r2SCAN meta-GGA run on tetragonal Ru-Cu-Al compound Ru4CuAl5 [P4/mmm, tetragonal], +1.5% axial strain in the [100] direction finished: cell volume per atom = 13.3 Å³ per atom